First-principles data

| Formula | Symmetry | Functional | Static powder d_eff [pm/V] | max. static d_eff (all polarizations parallel) [pm/V] |
|---|---|---|---|---|
| Si₂N₃H | Cmc2₁, no. 36 | r2SCAN, static, by perturbation theory | 1.25 | 2.02 |